First-principles data

| Formula | System | Theory | Remark | Segregation energy relative to the equivalent site in bulk Al<sub>3</sub>Sc (negative if bound), most stable site [eV] |
|---|---|---|---|---|
| Co substituted on the Sc site at the Al<sub>3</sub>Sc (L1₂) Σ3 (112)[1-10] symmetric tilt boundary | 0.61 solute atoms per nm² | RPBE | not checked against measurements | -1.05 |